## UNi4In in F-43m, No. 216
MGGAC results
N(E) within ~0.2 eV of EF: 1.147 states/eV per atom
spin polarization near the Fermi level: 41.44 %
maximum spin magnetic moment on a single atom: 2.355 μ_B

## MnP-type MoAs in Pnma, +1.5% uniaxial strain along [010]
PBEsol results
N(E) within ~0.2 eV of EF: 0.566 states/eV per atom
strain energy: 2.023 meV per atom
axial stress under uniaxial loading (tensile positive): 2.600 GPa

## PtIr2Si2 in P-3m1, No. 164
HSE06 results
N(E) within ~0.2 eV of EF: 0.242 states/eV per atom

## HfTiV2N4 in Pmm2, No. 25, -0.8% uniaxial strain along [001]
TPSS results
N(E) within ~0.2 eV of EF: 0.608 states/eV per atom